Calculated properties

Compound, Symmetry, Case, Functional, Cation-site NH3 adsorption energy [eV]
Bi5CuMo4O20, C2/c, "(112) surface, on: cation", r2SCAN, -1.45